Simulation summary

We ran r2SCAN meta-GGA on B2NbZr (space group C2) and found that its lattice parameter a is 3.413 Å, its lattice parameter b is 9.162 Å and its c-axis lattice parameter is 3.186 Å.

When Rh4ScTe4Y3 (space group P-43m) is calculated with MACE-MPA-0+D3(BJ) (machine-learned potential), the formation energy per atom is -1.1 eV per atom.